clean SrO-terminated tetragonal SrTiO<sub>3</sub>(001) surface after substitution of 7.4 O nm⁻² by 2 Cl each, cell area 1.21 nm² by r2SCAN+rVV10 (remark: a rebuilt layer, which a real surface needn't reach; from a provisional projection) -> avg. ICOHP (Sr–O back bonds, intact), before modification, surface Sr binding 5 added Cl -0.56 eV, mean ICOHP per intact Sr–O back bond in the modified surface, surface Sr carrying 5 added Cl -0.61 eV